Compound; Symmetry; Case; Functional; Remark; Result
(100) Ba₂Sr₃Pd surface; No. 71; 6.6 Å thick film; HSEsol; doubtful: it includes the strain energy of another functional's geometry; surface energy σ 0.47 J/m²
Co4B3; C2/c; neutral B vacancy (10-fold site), 42-atom cell, B-rich; r2SCAN+rVV10; doubtful: it includes the strain energy of another functional's geometry; formation energy E_f 1.10 eV